DFT results

We ran DFT-PBEsol on intermetallic CuAuAg3 (space group C2/c) (remark: doubtful: the cell and its end members may not have kept one structure) and found that its mixing energy relative to Au2Ag3 and Cu2Ag3 in the Immm structure is -2.043 meV atom⁻¹.